1. Hf$_4$Ta$_{12}$InSe$_7$ (hafnium tantalum indium selenide) (P4mm), (001) face: r2SCAN+rVV10 surface energy 0.34 J/m²
2. KBaScWO$_6$ (F-43m), (210) face: DFT (PBEsol) surface energy 1.16 J/m²
3. TlMg$_5$RhSn$_{11}$O$_{30}$ (Cm), (130) face: r2SCAN meta-GGA surface energy 0.89 J/m²
4. CuAlSnS$_4$ (copper aluminum tin sulfide) (I-4), (100) face: r2SCAN meta-GGA surface energy 0.54 J/m²